Formula; Case; Method; Remark; Ground-state Bader charge of Zr [e]; Bader charge on core-ionised Zr, counting the hole's positive charge [e]
monoclinic ZrO2(-111) hydroxylated to 4.5 bridged OH groups/nm²; "surface Zr atom (bonded to 6 O, and to N of the adsorbate; 1.5 Å below the adsorbate-free surface's top heavy atom) beside intact adsorbed SiH(NMe2)3, coverage 0.75 × 10¹⁴ cm⁻²"; r2SCAN on r2SCAN+rVV10 geometries; a bond of the surface opens; 2.64; 2.69